First-principles data

When Na2HgF4 (Cmmm) is calculated with HSE06, the theoretical minimum vertical gap between the valence and conduction bands is 4.28 eV.

When zinc disulfide (ZnS2) (Pa-3, cubic) is calculated with HSE06, the theoretical minimum vertical gap between the valence and conduction bands is 2.86 eV.

When manganese hexafluorosilicate (MnSiF6) (R-3, rhombohedral) is calculated with r2SCAN, the theoretical minimum vertical gap between the valence and conduction bands is 4.71 eV.

We ran r2SCAN+U on F1 Fe1 O4 Se1 (C2/c, monoclinic) and found that its theoretical minimum vertical gap between the valence and conduction bands is 2.81 eV.